Calculated properties

Task: estimate the r2SCAN+rVV10 result for the reaction O-H* + Mo(PhEt)2 → O-Mo(PhEt)(PhEt·H)* (Mo(PhEt)2 = bis(ethylbenzene)molybdenum) at a full inhibitor layer of trimethoxy(propyl)silane (bound by Si(nPr)(OMe)3 + H* → SiC5H13O2* + CH4O; 2.8 per nm²) on a-SiO2 (4.1 OH/nm²) (1.45 nm² cell) (remark: not checked against measurements; an unconfirmed saddle; one patch of a glass that a learned potential made; the slab has a lower form).
Answer: transition-state energy relative to the separated reactants 3.35 eV, activation barrier from the adsorbed state 4.07 eV and ΔE‡ shift of the TS level by the inhibitor (inhibited − uninhibited, best site on each) 3.45 eV